{"formula": "PdY2(0 0 1) surface", "sg": "Pnma", "xc": "r2SCAN", "surface energy per unit area [J m⁻²]": 1.06}
{"formula": "Lu2GeO5", "sg": "C2/c", "xc": "an optimally tuned hybrid (PBE-based)", "optimally tuned short-range exact-exchange fraction [%]": 29.5, "position variance ⟨r²⟩ − ⟨r⟩² of the tuning Wannier function [Å²]": 1.19}
{"formula": "Ga2CrB3O9", "sg": "C2/c", "xc": "HSE06", "theoretical Eg^dir [eV]": 4.78, "ρ [g cm⁻³]": 4.74, "decomposition energy ΔEd (compound minus competing phases) [meV/atom]": 0}
{"formula": "CuAl3O6", "sg": "P-1", "xc": "r2SCAN", "B0 [GPa]": 240}
{"formula": "Ta2Ag3Cs6SbTe12", "sg": "Cc", "xc": "r²SCAN+rVV10", "ρ [g cm⁻³]": 5.23, "decomposition energy ΔEd (compound minus competing phases) [meV/atom]": 34, "cohesive energy per atom [eV atom⁻¹]": 3.36}
{"formula": "calcium ferrite-type MgAl2O4", "sg": "Pnma", "observed": "MgAl2O4 (spinel, Fd-3m): formation enthalpy -2299.9 kJ/mol, or -3.4053 eV/atom", "xc": "HSEsol", "ΔEf [eV atom⁻¹]": -3.12}
{"formula": "Al2AgNaO4(01-11) surface", "sg": "P-3m1", "xc": "r²SCAN+rVV10", "surface energy per unit area [J m⁻²]": 1.31}
{"formula": "Sn2Pd2TiSc", "sg": "P-4m2", "case": "neutral vacancy on the titanium sublattice", "xc": "LDA", "ΔM_tot per vacancy [μB]": 0.00}
{"formula": "KAsF6", "sg": "R-3", "xc": "DD-r²SCANH with spin-orbit coupling", "theoretical VBM–CBM gap [eV]": 12.64}
{"formula": "ordered Sc0.25Al0.75N", "sg": "Cm", "xc": "r²SCAN+rVV10", "theoretical VBM–CBM gap [eV]": 4.23}
{"formula": "RuGd3O7(1 0 1) surface", "sg": "Cmcm", "xc": "r²SCAN+rVV10", "remark": "the crystal distorts in a learned potential", "depth of the conduction band minimum below the vacuum level in semilocal DFT [eV]": 5.08, "semilocal IP [eV]": 5.97}
{"formula": "ZrNdSb", "sg": "I4/mmm", "xc": "r2SCAN", "mean atomic volume [A^3/atom]": 27.0}
{"formula": "MoV2O8", "sg": "Pmn21", "xc": "r²SCAN+U", "total magnetic moment per atom [μ_B/atom]": 0.00}
{"formula": "AsS3", "sg": "P1", "xc": "r²SCAN+rVV10", "theoretical VBM–CBM gap [eV]": 1.94}
{"formula": "TiZr2O6", "sg": "P42/mnm", "xc": "DD-r²SCANH with spin-orbit coupling", "theoretical VBM–CBM gap [eV]": 4.68}
{"formula": "Pd7PtIn2Al2", "sg": "Pm", "case": "(10-1) surface", "xc": "r2SCAN", "surface energy per unit area [J m⁻²]": 1.44}